Task: estimate the r2SCAN+U result for CaCrAmO4 in P-1.
Answer: magnetic moment 0.00 μB per atom

Task: estimate the HSE06 result for AgF₆Tc in R3̄.
Answer: computed bandgap 0.72 eV

Q: What does r2SCAN+rVV10 give for CaCl₈Na₃Tl₃ in R3̄m?
A: The Vzz(Na) is 0.161 ×10²¹ V/m², the asymmetry parameter η of the Na EFG tensor is 0.35, the abs(CQ) for Na is 0.404 MHz, the maximum sodium nuclear quadrupole resonance (NQR) frequency is 0.206 MHz, the Vzz(Tl) is -7.78 ×10²¹ V/m² and the asymmetry parameter η of the Tl EFG tensor is 0.11.

Task: estimate the r2SCAN+rVV10 result for NiS2 in R-3m.
Answer: L* 78, a* value -1, CIELAB b* 6 and chroma in the CIE L*a*b* colour space 6